With r²SCAN, we obtain for Sc at the Σ19 (116)[1-10] symmetric tilt grain boundary in bcc Mo (on the Mo site under the strongest compression, 1 solute/0.61 nm²) (remark: this method missed its lab check) an energy of the segregated solute minus that of the solute on a substitutional site in bulk Mo of 0.66 eV.
Calculations on CH2NCH2 adsorbed on the Pt (111) facet with rev-vdW-DF2 yield a net QTAIM charge on the adsorbate of -0.05 e, a change in work function due to adsorption of one adsorbate per 1.29 nm² of -0.58 eV and a highest unscaled harmonic adsorbate frequency ω_max of 3037 cm-1.
With rev-vdW-DF2, we obtain for Al(hfac) adsorbed on Rh(100) (hfac: hexafluoroacetylacetonate) a net QTAIM charge on the adsorbate of 0.44 e, a change in work function due to adsorption of one adsorbate per 1.82 nm² of 0.21 eV and a highest unscaled harmonic adsorbate frequency ω_max of 2973 cm-1.
Calculations on one Re atom on free-standing monolayer 1T-TiS2 with two S vacancies, one in each face and as close as they can be with r²SCAN+rVV10 (remark: not checked against measurements; the empty opening is metastable; assumes that the spin changes freely; a lower state that displaces an atom of the sheet isn't counted) yield a penetration barrier through the sheet from the most stable site of 1.41 eV.
Calculations on the vacancy-H pair (V_Ge–H_i) in hexagonal GeO2 (charge 0, spin 1/2, about C1 symmetry, nucleus: O with 1 Ge at 1.78 Å, with the most spin) with r²SCAN on HSE06 geometries yield a ¹⁷O quadrupole coupling constant of -14.5 MHz and an integrated spin magnetization in the atom's Voronoi volume of 0.940 electrons.
Calculations on CF2 bound to hydroxylated monoclinic ZrO2(001), areal density of bridging OH 7.5/nm² (molecular adsorption, coverage 0.93 nm⁻²) with r²SCAN+rVV10 (remark: at best metastable, as a reacted form is lower in r2SCAN+rVV10) yield a net atoms-in-molecules (Bader) charge on the adsorbate of -0.06 e and an adsorption-induced vacuum level shift of 0.40 eV.
With r²SCAN, we obtain for H_i at the P-terminated core of the Lomer dislocation in GaP (F-43m) (Burgers vector 1/2⟨110⟩, line along ⟨110⟩, glide plane (001), core structure: 5/7 ring, one defect per 15.4 Å of line) (remark: the crystal between the cell's cores is strongly sheared) a distance between H and its closest neighboring atom at the core, charge -1 of 1.60 angstrom, a Löwdin atomic charge of H at the dislocation core (defect charge state -1) of -0.14 e, a distance from the dislocation core center to the most stable site, q = -1 of 1.8 angstrom and a Voronoi excess volume, before segregation, of its most favourable core site at charge -1 of 12.4 %.
Calculations on an isolated slab with 6 metal-atom layers built from bulk P21/c Hf0.5Zr0.5O2 in the (111) orientation (Hf and Zr in alternate planes, bare, 2 Y on Hf sites and 1 O vacancy per 49 Å² cell, dopants in the second cation layer) with one-shot HSE06 on r²SCAN+rVV10 orbitals and geometries (remark: not checked against measurements) yield an energy of solution of cubic bixbyite Y2O3 with formation of monoclinic HfO2 of 0.060 eV per Y.
With r²SCAN, we obtain for the Sc-N pair (Sc_Al–N_i) in AlN (charge +2, C1 but nearly Cs symmetry, atom: the defect's N, with 1 N, 1 Al and 1 Sc as neighbours) a largest principal self-force constant with all other atoms frozen of 92.1 eV/Å², an on-site force constant along the intermediate principal axis (all other atoms fixed) of 7.87 eV/Å² and an on-site force constant along the softest direction (all other atoms fixed) of 2.68 eV/Å².
Calculations on Zn on Ni's site in Ni2Si (Pnma) (the lowest of the inequivalent sites) with r²SCAN (remark: not checked against measurements) yield a Zn impurity formation energy, referenced to bulk Zn and bulk Ni of 1.20 eV.
With r²SCAN, we obtain for an O atom (bonded to 2 Ga and 2 Zn; 2.51 Å from the defect) at an O vacancy holding two H (charge 0; as two H on metals; the missing O was bonded to 2 Ga and 2 Zn; nearest metals Ga at 2.2 Å, Ga at 2.4 Å, Zn at 2.5 Å, Zn at 2.6 Å and Ga at 3.6 Å) in amorphous GaZnO_x (Ga/Zn = 2/1) (remark: such values missed their lab check; a learned potential made the glass) an electric quadrupole coupling constant C_Q of the O-17 nucleus of -3.24 MHz and an asymmetry η_Q of the quadrupole coupling tensor of 0.30.
Calculations on an O atom (bonded to 1 In and 2 Ga; 2.76 Å from the defect) at an O vacancy (charge 0; the missing O was bonded to 3 Ga; nearest metals Ga at 1.4 Å, Ga at 1.7 Å, Ga at 2.4 Å, Ga at 3.5 Å and In at 3.6 Å) in amorphous indium gallium zinc oxide with an atomic ratio of In:Ga:Zn = 1:4:1 with r²SCAN (remark: such values missed their lab check; a learned potential made the glass) yield an electric quadrupole coupling constant C_Q of the O-17 nucleus of 3.53 MHz and an asymmetry η_Q of the quadrupole coupling tensor of 0.59.
With r²SCAN, we obtain for Bi on the C site (BiC) in CNb (Fm-3m) a q_Bader(Bi) of -0.60 e, a Bi site moment, m(Bi) of 0 μ_B, a relaxation volume of 22.9 Å³, a minimum Bi-Nb distance of 2.57 angstrom and a minimum Bi-C distance of 3.19 angstrom.
With HISS + one-dimensional multiphonon theory with HSE06 coupling, we obtain for Sb on the Si site (SbSi) in N2OSi2 (Cmc2_1) (overall spin moment 0 μB when the defect charge is -1, 1 μB when it is -2) (remark: one charge is never the lowest (negative U); the same atoms are lower as another defect; depends on where the coupling is taken; such values missed their lab check badly, and real capture can be far faster) a direct non-radiative multiphonon capture cross-section for electrons at 300 K, defect initially in charge state -1 of 2.9e-20 cm².
Calculations on the band of the Hf-O stretch of O bonded to Al and Hf (mixed with the Al-O stretch of O bonded to Al and Hf; one mode per cell) at the reacting site after the step Al-O-H* + HfCl4 → Al-O-HfCl3* + HCl (earlier: AlMe3 monomer binds at O-H and loses Me as CH4, then H2O replaces the grafted group's Me with OH, releasing CH4 (twice)) on low-cristobalite SiO2(101) (single-silanol coverage: 4.9 nm⁻²) (simulation cell of 1.6 nm²) with r²SCAN+rVV10 (remark: such values missed their lab check in r2SCAN+rVV10; the product may have lower forms) yield a wave number (harmonic) of 951 cm-1 and an ω_harm (D in place of H) of 954 cm-1.
Calculations on an In atom (with a share of the trapped electrons; neighbours O at 2.23, 2.27, 2.29 and 2.31 Å; nearest metal Zn at 2.93 Å; 1.93 Å from the defect) at an O vacancy with one H 2.3 Å away (charge -1; as H on metal; the missing O was bonded to 1 In and 3 Zn; the metals nearest to the vacant site are In at 1.9 Å, Zn at 2.0 Å, Zn at 2.2 Å, Zn at 2.2 Å and In at 3.0 Å) in amorphous In-Zn oxide (In:Zn = 1:1) with HSE06 ΔSCF on r²SCAN geometries (remark: not checked against measurements; a learned potential made the glass; it may ionize in a larger cell; metals trap two of the electrons, and in HSE06 such forms are almost never as stable as charge +1; without the cell's charged background, about 0.2 eV higher per unit of positive charge) yield a ΔBE(In 3d) relative to the In mean in the defect-free film of -0.64 eV.
Calculations on a single H_Si substitution in the top atomic plane of the Si-terminated (011) surface of MnP-type RhSi (b < a < c, H at a side of the vacated site, vacancy formation included) with RPBE on rescaled rev-vdW-DF2 geometries (remark: the same calculation in rev-vdW-DF2 missed its lab check on pure metals) yield an E_f(H_Si) with μ_H = ½ E(H2, g) and μ_Si from bulk Si of 1.60 eV and a ΔE_seg (this site minus the equivalent site at 4.2 Å depth) of -0.96 eV.
Calculations on a substitutional Ir impurity at a lattice site 2.2 Å beneath the (110) surface of Ta with r²SCAN+rVV10 on rescaled rev-vdW-DF2 geometries (remark: the same calculation in rev-vdW-DF2 missed its lab check on pure metals) yield an E_sub (Ir replacing Ta, solid Ir and Ta as references) of -1.59 eV and a ΔE_seg (this site minus the equivalent site at 4.6 Å depth) of 0.49 eV.
With ωB97M-V/C-PCM//B3LYP-D4, we obtain for the Si(OH)3-GeH3 + H2SO5 reaction in water (Si–Ge bond oxidation, cluster model of SiGe) (stepwise oxidation by 1 molar preassociated etchant with 3 added explicit waters) (remark: this method missed its lab check; the change with temperature is unreliable; ωB97M-V's barriers for Ge and SiGe are far above those from measured etch rates) a log10 of the pseudo-first-order Eyring rate constant per bond in s⁻¹ at 80 °C and 1 mol/L preassociated etchant of -3.2 and a log10 of the pseudo-first-order Eyring rate constant per bond in s⁻¹ at 130 °C and 1 mol/L preassociated etchant of -2.5.
Calculations on a free-standing 0.94 nm diameter [100] nanowire of Cu3Al (Pmmn) (with the a axis shorter than b, 24 atoms per repeat, as Al6Cu18, 300 K, current along the wire) with r²SCAN (remark: not checked against measurements) yield a Sharvin conductance of 8.27 G₀, a ballistic conductance per unit area of 0.929 ×10¹⁵ S/m², a ballistic conductance per unit area relative to bulk of 0.884 and a fraction of bulk conductivity at the same constant scattering time of 0.808.
With r²SCAN+rVV10, we obtain for the etch step (*N)2(*NH)SiCl + HF(g) + H2O(g) → (*N)2SiClF + *NH2 + H2O(g) (HF breaking the Si-N back bond (to *NH), with H2O as the proton's relay) on β-phase Si3N4 (0001) surface functionalized with chlorine at 6.0 atoms/nm² and NH at 6.0 groups/nm² (in-plane cell area of 1.50 nm²) (remark: one edge is a state of the slab's back) a calculated HOMO–LUMO gap of the thin slab before the step, including surface states of 4.57 eV.
With LC-ωPBE-D3(BJ)/SMD//B3LYP-D4, we obtain for the aqueous cleavage of the Si-N bond of Si(NH2)2(OH)-NHSiH3 (a cluster model of silicon nitride) by F⁻ (4 further explicit waters, etchant at 1 mol/L, associative path) (remark: this method missed its lab check) a G_rel of the reactant complex (RC) at 25 °C, with the infinitely separated reactants set to zero of 13.8 kJ/mol, a relative Gibbs energy of TS1 (Si-F formation, 25 °C, separated reactants taken as zero) of 49.2 kJ/mol, a relative free energy ΔG of the adduct IM1 at 25 °C (separated reactants taken as zero) of 34.0 kJ/mol, a Gibbs free energy of the second transition state (H transfer) relative to the separated reactants at 25 °C of 64.2 kJ/mol, a G_rel of intermediate 2 (adduct, 25 °C, reference: reactants at infinite separation) of 60.5 kJ/mol and a relative Gibbs energy of the post-reaction complex (25 °C, separated reactants as zero) of 11.2 kJ/mol.
Calculations on the reaction W-O + H2S → W-SH + H-O of one molecule with one W-O bond in WO3 (amorphous) (at the bond with the lowest TS energy found) with r²SCAN+rVV10 (remark: barely checked against measurements; a learned potential made the glass; its cells are open ones, with large voids; probably about 0.2 eV too low, to judge by coupled cluster on molecules; the search is unsure in glasses with a metal; the attacked bond doesn't fully break; includes the molecule's move from another atom, where it may react more easily) yield an activation barrier ΔE‡ referenced to the molecule's most stable precursor state at the bond of 0.53 eV.
With r²SCAN, we obtain for Ti at the coincidence interface of Ir(111) with TiN(001) (most stable site, one solute atom per 1.02 nm², matched at 16:11 surface cells, rotated by 4.3°, TiN strained by 3.6% and 0.3%) (remark: an idealized interface, with no sites tried inside the TiN) a smallest Ti-N spacing around the Ti solute of 2.16 angstrom, a smallest Ti-Ir spacing around the Ti solute of 2.70 angstrom, a net Bader charge of the Ti solute of 1.65 e, a Hirshfeld magnetic moment of the Ti solute of 0.00 μ_B and a V_Vor(Ti solute) of 14.4 Å³.
With LDA, we obtain for polar orthorhombic (Pca21) ZrO2 with N on 3.12% of the anion sites and compensating vacancies on 1.56% of the O sites ((111) film, -2% biaxial strain, Zr32O61N2 supercell, uniform polarization reversal via the tetragonal phase) (remark: not checked against measurements) a ferroelectric switching energy barrier of 26.4 meV per formula unit, a total energy change on polarization reversal with the dopant configuration frozen of 17.3 meV per formula unit and a spontaneous polarisation along c, taken as half the switched charge of 53.3 μC/cm².
Calculations on the protonolysis reaction AlH(CH3)Cl(g) + HCl(g) → AlHCl2(g) + CH4(g) with ωB97M-V//ωB97X-D3(BJ) (remark: this method missed its lab check on activation energies) yield an enthalpy of the singlet transition state relative to the separated reactants at 298 K of 9.1 kJ/mol.
Calculations on the reaction WOF4* + Si* -> WOF3* + SiF* on silicon-terminated tetragonal WSi2(112) precovered with 14.5 Si/nm² (A = 1.24 nm²) with harmonic transition-state theory on rev-vdW-DF2 (remark: this method missed its lab check on clean surfaces' barriers; an adsorbed state may be short-lived; the surface itself rearranges; the layer rearranges into a higher form than its reference, and a lower one may exist; the search may have missed a lower arrangement of the layer; may be too fast, as any rise to the separated fragments isn't counted) yield a log10(k_f/s⁻¹) at 200 °C, per site at unit coverages of 2.5, a log10(k_f/s⁻¹) at 300 °C, per site at unit coverages of 4.3 and a log10(k_f/s⁻¹) at 400 °C, per site at unit coverages of 5.6.
Calculations on an ordered monolayer of the carboxylic acid C19H38O2 (R-COOH → RCOO* + ½ H2, R = octadecyl) on clean Nb(110) single-crystal surface (molecular coverage 3.72 nm⁻², 2 per periodic cell) with rev-vdW-DF2 (remark: not checked against measurements; a carboxylate has bent over, and binds through its carbon too) yield a grafting energy per molecule from the vapour onto the ungrafted surface (favourable when negative) of -4.74 eV and an area-normalised energy of reaction between the uncoated substrate and the vapour (negative when exothermic) of -17.7 eV/nm².
With r²SCAN, we obtain for an O atom (neighbours Ga at 1.85 Å (which has 4 O), Ga at 1.94 Å (5 O), Zn at 2.08 Å (4 O); 2.45 Å from the defect) at interstitial H (charge -1; as H on metal; nearest metals Ga at 1.6 Å, Zn at 1.9 Å, Ga at 3.0 Å, Ga at 3.2 Å and Ga at 3.2 Å) in amorphous GaZnO_x (Ga/Zn = 5/1) (remark: not checked against measurements; a learned potential made the glass; usually not the lowest form at this charge; without the cell's charged background, about 0.2 eV higher per unit of positive charge; with the core hole its sign may differ) an O 1s BE shift (initial state only) vs. mean O BE of the defect-free film of -0.43 eV and an initial-state ΔBE(O 1s) vs. the same atom without the defect of -0.49 eV.
Calculations on interstitial N (N_i) in B2Hf (P6/mmm) (most favorable position, N 2-fold coordinated by B) with r²SCAN yield a minimum N-B distance of 1.37 angstrom and a distance from N to the nearest ideal B lattice site of 0.90 angstrom.
Calculations on Sc in place of one Co atom 0.9 Å below the Co/Si-terminated CoSi(100) surface (Sc relaxes off the site) with rev-vdW-DF2 (remark: this method missed its lab check on pure metals) yield a ΔE_seg (this site minus the equivalent site at 4.3 Å depth) of -2.42 eV.
Calculations on vacancy-mediated migration of Li in CW2 (P-31m) (replacing tungsten, with a tungsten-site vacancy as its partner) with RPBE on r²SCAN geometries (remark: not checked against measurements; activation energies built on it missed their lab check) yield an activation energy for migration in the [001] direction of 3.15 eV, an upper bound on the barrier to 3D long-range migration, E_m of 3.18 eV and a maximum saddle-point energy of the dopant-moving jumps, with the lowest dopant–vacancy pair as zero of 1.17 eV.